DFT results

According to HSE06 hybrid DFT, an O vacancy with added H near the interface of amorphous Al2O3 on amorphous In3GaZn2O8 (1.3 Å into the amorphous Al2O3 from interface 1) (remark: one site in one model; the defect moves or rebonds away from this site; a lower state of another sort isn't counted; a lower structure may be missing; the passivant doesn't stay bonded at the defect; includes a wider rearrangement of the stack; not checked against measurements) has a binding energy versus interstitial H 5.8 Å into amorphous Al2O3, positive if bound, p-type limit with EF at the a-In3GaZn2O8 VBM of 0.67 eV and a binding energy versus interstitial H 5.8 Å into amorphous Al2O3, positive if bound, n-type limit with EF at the a-In3GaZn2O8 CBM of 0.67 eV.